Compound & Case & Method & Remark & Calculated gap between the filled and empty levels at Γ (in a periodic sheet of 79 atoms) [eV] \\
\hline
1H-WS2 monolayer (free-standing) with two nearest-possible S vacancies on opposite faces, plus one Si atom & at the transition state for passing through & r2SCAN+rVV10 & bonds of the sheet break open & 0.47 \\